{"compound": "TiSnTaS₆", "space_group": "Cm, #8", "system": "freestanding sheet, 2-layer-thick film", "method": "r2SCAN+D3(BJ)", "cleavage energy [J/m^2]": 0.4}